Simulation summary

PBEsol run on Cu₂BaS₂ in I4₁/amd, No. 141 finished: total (electronic + ionic) dielectric constant = 14
r2SCAN run on Mg2Ge2P3Bi in C2 (remark: doubtful) finished: total (electronic + ionic) dielectric constant = 13
LDA run on AlPSnS in P3m1, No. 156 (remark: doubtful) finished: total (electronic + ionic) dielectric constant = 12
r2SCAN run on Al₂Se₅ in I4/m, No. 87, biaxially strained by +1% in the (001) plane finished: total (electronic + ionic) dielectric constant = 24